crystal & space group & functional & η$_{cell}$ under lamp irradiation [%] & FF (lamp illumination) [%] & short-circuit current density J$_{sc}$ normalized to lamp irradiance [mA/W] & Voc (lamp illumination) [V] \\
\hline
In$_{3}$Al$_{5}$As$_{8}$ (indium aluminum arsenide) & #6 & a photovoltaic cell's simulation (drift-diffusion, with HSE06's gap and AMSET on r2SCAN's bands) & 28.0 & 77 & 455 & 0.80 \\